{"formula": "ScAlN2 (scandium aluminum nitride)", "sg": "P4/mmm", "xc": "GGA-PBE", "formation enthalpy [eV atom⁻¹]": -1.4}
{"formula": "TiTaSiGe", "sg": "Pmm2", "xc": "r²SCAN", "remark": "doubtful: it includes the strain energy of another functional's geometry", "formation enthalpy [eV atom⁻¹]": -0.3}